Q: What does rev-vdW-DF2 give for Ti₄AuAl₃ in P4/mmm?
A: The mean density of states in a window of roughly ±0.2 eV centred on EF is 0.924 states/eV per atom.